Compound  Symmetry  Functional  Remark  Density [g/cm³]
Fe4Sc3Ge2Si2  Immm, no. 71  DFT-r2SCAN  -  5.52
Ag3Pd4Te  I4/mmm, no. 139  DFT-r2SCAN  elastically unstable  10.9
SnAu2BaGe  P4/nmm, no. 129  DFT-r2SCAN  -  9.76
RhNiSrGe2  I-4m2, no. 119  DFT-r2SCAN  -  7.08
Y2Pd3Au3  R32  DFT-r2SCAN  elastically unstable  11.9
Al2Pt2Pd  P4/mbm, no. 127  DFT-r2SCAN  elastically unstable  12.2
Cs3FeSe3  Cmce  r2SCAN+rVV10  -  4.46
ZnAu5Sr  I-4m2, no. 119  DFT-r2SCAN  elastically unstable  13.7
MnFe5Al4  Pmm2  DFT-r2SCAN  elastically unstable  5.73
VNb2Te4Se2  P3m1, no. 156  r2SCAN+rVV10  -  6.45
Zn4CuPd5  P4/mmm, no. 123  DFT-r2SCAN  elastically unstable  10.3
Sc6NiRh2  Fmmm  DFT-r2SCAN  -  5.14
RbNiC2N2Cl  I4/mmm, no. 139  DFT-r2SCAN  -  2.82
Mo2GaAgO8  P-3m1, no. 164  DFT-r2SCAN  -  4.72
Ni2LaSb2  P4/nmm, no. 129  DFT-r2SCAN  -  8.20
BaFeO4  Pnma  r2SCAN+U  -  4.69